Simulation summary

PbHgSSe (P3m1) | DFT-PBEsol | calculated widest DOS gap near the Fermi level EF 0.689 eV | calculated energy gap between occupied and unoccupied states 0.689 eV